{"formula": "Ba2In2O5", "sg": "Ima2", "xc": "r²SCAN", "hydrogenic donor binding energy [meV]": 24.2, "aB* of a hydrogen-like donor [Å]": 20.8, "ε_static (point-charge screening)": 14.2}
{"formula": "La5 Ru2", "sg": "C2/c, no. 15", "case": "(111) surface plane", "xc": "r²SCAN", "work function Φ [eV]": 2.52}
{"formula": "NaNi3O4", "sg": "P-1", "xc": "r²SCAN", "remark": "the magnetic order is undecided", "net magnetization [μ_B/atom]": 0.12}
{"formula": "Ag2 Al2 S1 Te3", "sg": "C2, no. 5", "xc": "HSE06+D3", "calculated band gap Eg [eV]": 2.25}
{"formula": "Ba3 C3 Co1 N3", "sg": "P63/m, no. 176", "case": "temperature: 300, carriers: electrons, doping: 19", "xc": "r²SCAN", "AMSET n-type PF_best/PF_worst at 300 K and the optimal doping for the best axis": 1.3, "maximum n-type thermoelectric figure of merit at 300 K for an assumed κL": 0.15, "electron deformation potential [eV]": 1.1, "electronic contribution to the dielectric constant as entered in AMSET": 6.2, "zero-frequency dielectric constant ε(0) given to AMSET": 13.9, "effective polar optical phonon energy ħω_po [meV]": 30}
{"formula": "Bi3 In1 O6", "sg": "R-3, no. 148", "xc": "r2SCAN+rVV10", "E_f [eV/atom]": -1.42}
{"formula": "Hf3GeO8", "sg": "I-42m", "xc": "derived from HSE06, and from the study of self-trapping (r2SCAN, with the carrier's self-interaction removed), with any spin-orbit correction", "calculated bandgap with any SOC correction, minus the depth of the hole polaron level [eV]": 4.84}
{"formula": "InGa2AlO6", "sg": "C2/c", "xc": "G0W0 from r2SCAN (with r2SCAN's spin-orbit coupling added)", "calculated min. direct gap (G0W0, incl. SOC) [eV]": 4.66, "calculated Eg,dir − Eg (G0W0+SOC) [eV]": 0.05}
{"formula": "BaZn(SeO3)2", "sg": "P21/c", "case": "(010) surface", "xc": "r²SCAN", "electron affinity χ from a semilocal functional [eV]": 2.28, "ionisation energy I at the semilocal level [eV]": 6.56}
{"formula": "Ce2AlGe6", "sg": "C2/m", "case": "(001) surface", "xc": "r²SCAN", "remark": "on (001), next to Ge", "EFS(H2 dissociation, adjacent fragments, r²SCAN) [eV]": -0.46}
{"formula": "Ag3 F7 Mn1", "sg": "P4/mnc, no. 128", "xc": "r2SCAN+rVV10", "remark": "the magnetic order is undecided", "maximum atomic magnetic moment μ_max [μ_B]": 2.47, "volume magnetization μ0M [T]": 0.24, "min(E_non-FM) − EFM [meV per magnetic atom]": 0.0}
{"formula": "Ti2PSe2", "sg": "R-3m", "case": "(0001) surface", "xc": "r2SCAN+rVV10", "work function Φ [eV]": 5.49}
{"formula": "Ac1 Cu1 In4", "sg": "Cmcm, no. 63", "xc": "r²SCAN", "bulk modulus [GPa]": 60}
{"formula": "Ga14AlCrO24", "sg": "P1", "xc": "r²SCAN", "bulk modulus [GPa]": 184}
{"formula": "HfTi2N4", "sg": "Cmcm", "case": "interstitial Ge", "xc": "r²SCAN", "binding energy of a single interstitial Ge atom [eV]": -1.57, "relaxation volume of one Ge interstitial [Å^3]": 16.1, "M_tot(host cell + one Ge atom) − M_tot(host cell) [μ_B]": 0.00}
{"formula": "B2 Pb1 Se4", "sg": "P21/c, no. 14", "case": "(100) surface plane", "xc": "r²SCAN", "ionisation energy [eV]": 4.47}
{"formula": "Cr2 Li2 O7", "sg": "C2/c, no. 15", "xc": "r²SCAN", "theoretical density [g cm⁻³]": 2.68, "signed distance to the hull of all other phases (positive above) [meV/atom]": -7, "cohesive energy [eV/atom]": 4.71}
{"formula": "Ni1 O5 Ti2", "sg": "Cmcm, no. 63", "xc": "r²SCAN", "degree of elongation of the equilibrium particle shape": 1.04, "flatness of the crystal's equilibrium form": 1.16, "proportion of the equilibrium particle surface occupied by the dominant facet type [%]": 46, "average surface energy of the equilibrium crystal shape [J m-2]": 0.851, "formation energy of a 5-nanometer particle [eV/atom]": -2.679, "ECS sphericity": 0.87}
{"formula": "Ba4 O3", "sg": "Pm-3m, no. 221", "case": "(210) surface plane", "xc": "r²SCAN", "remark": "perhaps lowered by a distortion", "specific surface energy [J m-2]": 0.37}
{"formula": "Ge4 Se1 Te3", "sg": "P2/c, no. 13", "case": "(010) surface plane", "xc": "the study of adsorption in HSE06 (starting from r2SCAN+rVV10's structures)", "remark": "at this coverage", "HSE06-calculated sulfur adsorption energy ΔE_S [eV]": 0.65, "E_ads(O) − E_ads(S) (HSE06) [eV]": 0.92}
{"formula": "Li6 O7 Zr2", "sg": "C2/c, no. 15", "xc": "G0W0 from r2SCAN, before the exciton", "calculated G₀W₀ quasiparticle gap (excitonic effects neglected) [eV]": 6.58}
{"formula": "pseudowollastonite-type SrSiO3", "xc": "r²SCAN", "position of the hole polaron level relative to the valence band edge [eV]": 2.38, "hole self-trapping energy [eV]": 0.904}
{"formula": "Hf3BN2", "sg": "Cmcm", "case": "(010) surface", "xc": "GGA-PBEsol", "specific surface energy [J m-2]": 1.50}
{"formula": "Bi2 Co1 Tb6", "sg": "P-62m, no. 189", "xc": "r²SCAN", "formation energy E_f of the most favorable swap defect between two different elements [eV]": 1.31}